DFT-r2SCAN run on amorphous InGaZnO4, O atom (bonded to 2 In and 2 Zn; 3.14 Å from the defect) at interstitial H (charge +1; as a hydroxyl; nearest metals In at 2.5 Å, Ga at 2.5 Å, Zn at 2.5 Å, In at 2.5 Å and In at 3.0 Å) (remark: not checked against measurements; a learned potential made the glass; without the cell's charged background, about 0.2 eV higher per unit of positive charge; with the core hole its sign may differ) finished: initial-state O 1s binding energy relative to the average for oxygen in the defect-free film = 0.56 eV, initial-state contribution to the O 1s binding energy shift, referenced to the same atom with no defect present = 0.49 eV
unimolecular rate theory on ωB97M-V//PBE0-D3(BJ) run on gaseous WOCl2, N₂ bath gas at 100 Pa, reactant at 10 Pa (remark: this method missed its lab check on main-group rates; a ground state's spin is unsure) finished: log10 of an upper bound on the total one-step unimolecular decomposition rate in s⁻¹ at 100 °C = -48.7, log10 of an upper bound on the total one-step unimolecular decomposition rate in s⁻¹ at 200 °C = -35.7, log10 of an upper bound on the total one-step unimolecular decomposition rate in s⁻¹ at 300 °C = -27.3, log10 of an upper bound on the total one-step unimolecular decomposition rate in s⁻¹ at 400 °C = -21.5
DFT (LDA) run on Zn-doped wurtzite Al₀.₆₇Sc₀.₃₃N with 6.25% cation substitution and compensating N vacancies on 2.08% of N sites, stress-free, one Al₂₉Sc₁₆Zn₃N₄₇ SQS, homogeneous ferroelectric reversal along the path through the layered-hexagonal nonpolar reference finished: c-axis spontaneous polarization, half the polarization change on switching = 104.5 μC cm⁻²
r²SCAN on PBEsol geometries run on RuAl (Pm-3m), chemical (antisite) disorder, long-range atomic order 0.91, ordered limit 1, random limit 0 (remark: run without spin, though such a defect may be magnetic) finished: estimated relative weight of Ru states in the Fermi-level PDOS = 100 %, estimated relative weight of Al states in the Fermi-level PDOS = 0.0 %